DFT results

gas-phase dissociation Rh(EtCp)(CO)2 → Rh(CO)2 + EtCp / r2SCAN-D4//ωB97X-D3(BJ) (remark: not checked against measurements) / BDE at 0 K: 3.71 eV
cubic IrAl [Pm-3m, no. 221], free-standing (110) nanofilm (thickness 1.06 nm), 5 atomic planes, ordered array of 7.9 F adatoms per nm² on the upper surface, at 300 K, current flow in the [1-10] direction / PBEsol on rescaled r2SCAN geometries (remark: not checked against measurements) / G_ball/W: 5.00 G₀/nm / specific ballistic conductance G_b/A: 0.367 ×10¹⁵ S/m² / ballistic conductance per unit area normalised by its bulk value: 1.14 / electrical conductivity normalized to the bulk value for the same constant relaxation time: 0.800 / ballistic conductance relative to the clean film along the same crystal direction: 0.670